Calculations on Li2HgSiTe4 (space group I-42m) with DFT (PBEsol) yield a mean atomic volume of 29.7 Å^3/atom.
Calculations on ordered Ga0.5Al0.5P0.25Sb0.75 (space group R3m) with LAK yield a calculated energy band gap of 0.00 eV.
Calculations on AlBP2 (space group P-3m1) with rVV10 yield a density of states within about 0.2 eV of the Fermi energy of 0.312 states/eV per atom.
Calculations on CoNi3Ge4 (space group R3) (lattice fixed to that of CoNi3Si4) with DFT (PBEsol) yield an electronic DOS g(EF) of 0.393 states/eV per atom.